With PBEsol, we obtain for TeSO4 (Ima2) a median energy of the optical transitions of 6.310 eV.
With MACE-MPA-0 (machine-learned potential), we obtain for a neutral C interstitial in Nb2VSi2 (P4/mbm) (30-atom cell, from the pure elements) a formation energy of -0.25 eV.
Calculations on Ta2ZrHfSe8 (Cm) with r²SCAN+SOC yield a density of states within about 0.4 eV of the Fermi level of 0.393 states/eV per atom.
With HSE06, we obtain for the (100) surface of URh2Ge2 (P4/nmm) (4.1 Å film) (remark: not the ground state; doubtful: it includes the strain energy of another functional's geometry) a surface energy of 1.42 J/m².
With LAK, we obtain for TiSn2S6 (P-31m) (remark: doubtful: it includes the strain energy of another functional's geometry) an energy of mixing from SnS2 and TiS2 in the P-3m1 structure of 62.75 meV/atom.
Calculations on Pt substituting for Co in MgLaCoAl2 (P4/mmm) (1 in 8) with r²SCAN+rVV10 yield a substitution energy of -1.38 eV.
With HSE06, we obtain for the (110) face of Pt5Fe4Nb (P4/mmm) (7.7 Å thick film) (remark: doubtful) a work function of 4.63 eV.
Calculations on the (100) face of Cu3Ag5 (I4mm) (3.9 Å thick film) with MACE-MPA-0 (machine-learned potential) yield a surface energy of 0.89 J/m².
With r2SCAN, we obtain for Ag15Pt19Zn2 (Cm) (pair in the middle configuration) a lattice constant a of 9.321 Å, a lattice constant b of 8.369 Å, a lattice constant c of 14.87 Å and a shortest distance between the two Zn atoms of 3.764 Å.
Calculations on Mo3TaC4 (Pm-3m) with LDA yield a volume of 10.3 Å³ per atom.
Calculations on the Zn_Se defect (4-fold site) in Bi2Se3O10 (C2/c) (1 of 6 replaced) with DD-r²SCANH yield a theoretical widest gap near the Fermi level of 3.052 eV and a theoretical gap between filled and empty levels of 1.606 eV.
Calculations on Sb4ScBi3Se6Te6 (Pm) with r²SCAN+D3(BJ) yield a hole mass (harmonic mean over directions) of 0.349 m_e and an energy of mixing from Sb2Sc2Se3Te3 and Sb2Bi2Se3Te3 in the R3m structure of 8.016 meV/atom.